Computed values

1. HfPt₉Ga₂ (P4/mmm): DFT-r2SCAN absorption cross section per unit volume of a small sphere in water from 400 to 700 nm 8.3 μm²/μm³, absorption cross section per unit volume of a small sphere in water from 700 to 1350 nm 3.3 μm²/μm³
2. HfZr₂Ni₂Pd₂As₄ (Pm): DFT-r2SCAN bulk resistivity times mean free path along the axis where the product is largest 169 ×10⁻¹⁶ Ω m²
3. Sc₈C₃ON₃ (R3̄m): DFT-r2SCAN absorption cross section per unit volume of a small sphere in water from 400 to 700 nm 18 μm²/μm³, absorption cross section per unit volume of a small sphere in water from 700 to 1350 nm 9.9 μm²/μm³
4. CuMnBr₄ (P2): r2SCAN+U+rVV10 magnetization 0.31 T, electron spin polarisation at εF 100 %
5. Be₂(BO₃)(OH)·H₂O (P1): r2SCAN+rVV10 DOS effective mass m*_DOS (holes) 6.2 m₀, effective density of states in the valence band at 300 K 3.9e+20 cm^-3, energy separation ΔE to the next valence band 0.26 eV
6. Ba2SnS4 (Pna21): r2SCAN+rVV10 elastic stiffness C44 19.1 GPa, elastic stiffness C55 11.6 GPa, elastic stiffness C66 16.1 GPa
7. NaHfAsSe (R3m): DFT-r2SCAN calculated band-gap energy 0.71 eV
8. CoPdCl4 (C2/c): r2SCAN+U+rVV10 formation energy -0.80 eV atom⁻¹
9. CuIn₅Se₈ (C2): r2SCAN+rVV10 3d orbital population per Cu atom (occupied states) 9.8, occupied Cu 3d band center relative to the valence band maximum -1.37 eV, 5s orbital population per In atom (occupied states) 1.0, occupied In 5s band center relative to the valence band maximum -6.54 eV, 5p orbital population per In atom (occupied states) 1.6, 4p orbital population per Se atom (occupied states) 4.5
10. Sc₇Ni₂S₂ (Imm2): DFT-r2SCAN bulk resistivity times mean free path along the axis where the product is largest 139 ×10⁻¹⁶ Ω m², current spin polarisation P 15 %
11. Mg₆ScS₈ (Fm3̄m): DFT-r2SCAN formation energy -1.62 eV atom⁻¹
12. Ca₂Mg₃In₂ (C2/m): DFT-r2SCAN interband imaginary permittivity ε″ at 3 eV 7.7, interband imaginary permittivity ε″ at 5 eV 3.3
13. Pb₃(PO₄)₂ (lead orthophosphate) (C2/c): DFT-r2SCAN formation energy -2.07 eV atom⁻¹; vs experimental value: formation enthalpy -2594 kJ/mol (298.15 K)
14. LaPdAsO (P4/nmm): DFT-r2SCAN average La Bader charge 2.01 e, average Pd Bader charge -0.26 e, average As Bader charge -0.39 e, average O Bader charge -1.36 e
15. ThPu4H10 (I4/mmm): DFT-r2SCAN cell volume per atom 12.9 A^3/atom
16. CsLiUF₈ (I4̄): DFT-r2SCAN energy above the hull (EAH) 42 meV per atom, cohesive energy Ec 4.73 eV atom⁻¹, D_calc 4.50 g cm⁻³, energy of formation including the spin-orbit interaction -3.411 eV atom⁻¹